Simulation summary

Calculations on a 2D sheet of CaI2 with HSE06@PBE yield a calculated smallest direct gap of 5.795 eV.
Calculations on CuAu-ordered GaAlAs2 with PBE0 yield a calculated smallest direct gap of 2.226 eV.